Q: What does optB88-vdW//r2SCAN+rVV10 give for the reaction MoCl5 → MoCl4* + Cl* at a full inhibitor layer of octylphosphonic acid (bound by OctPO3H2 → PC8H18O3* + ½ H2; 5.0 per nm²) on clean TiN(100) surface (surface cell area 1.78 nm²) (remark: not checked against measurements; a product has no bond to the surface, and might desorb)?
A: The adsorbed-product state energy with respect to the isolated reactants is -1.73 eV.

Task: estimate the transition-state theory on ωB97M-V//r2SCAN+rVV10 result for bis(acetylacetonato)dioxomolybdenum adsorbed on a full inhibitor layer of acetylacetone (enol) (bound by Hacac + OH* → C5H7O2* + H2O; 3.6 per nm²), less one molecule per cell, on non-crystalline Al2O3 with 7.2 surface OH groups per square nanometer (surface cell area 1.11 nm²) (remark: not checked against measurements; crowded by its periodic images; one patch of a glass that a learned potential made; the slab has a lower form; with estimated vibrations).
Answer: Arrhenius activation energy for molecular desorption (250 °C) 1.11 eV, log10 k_des (k_des in s⁻¹) for desorption of the intact molecule at 150 °C 5.3, log10 k_des (k_des in s⁻¹) for desorption of the intact molecule at 250 °C 7.9 and log10 k_des (k_des in s⁻¹) for desorption of the intact molecule at 350 °C 9.6

Task: estimate the rev-vdW-DF2//r2SCAN+rVV10 result for the reaction MoF6 → MoF5* + F* on Ru(0001) with 1 ML of H in fcc hollow sites (surface cell area 1.01 nm²) (remark: not checked against measurements).
Answer: adsorbed-product state energy with respect to the isolated reactants 1.22 eV

Task: estimate the transition-state theory on r2SCAN+rVV10 result for the reaction O-H* + Ir(MeCp)(chd) → O-Ir(chd)* + MeCpH (Ir(MeCp)(chd) = (1,3-cyclohexadiene)(methylcyclopentadienyl)iridium) on non-crystalline SiO2 with 4.1 surface OH groups per square nanometer (1.45 nm² periodic slab, gas held at 10 Pa) (remark: not checked against measurements; one patch of a glass that a learned potential made; the slab has a lower form).
Answer: E_a,des of the gaseous product at 250 °C (Arrhenius) 1.36 eV, log10 of the pre-exponential of the product desorption step in s⁻¹ at 250 °C 18.8 and base-10 logarithm of the product desorption rate constant in s⁻¹ at 250 °C 5.7